formula  symmetry  functional  result
Cr5Si  P-3m1  PBEsol  density of electronic states g(E) within roughly 0.2 eV on either side of the Fermi level 0.778 states/eV per atom
Pt<sub>3</sub>Ta  Pm-3m, no. 221  HSE06  density of electronic states g(E) within roughly 0.2 eV on either side of the Fermi level 0.893 states/eV per atom; mean carrier speed at the Fermi energy 3.553 10⁵ m/s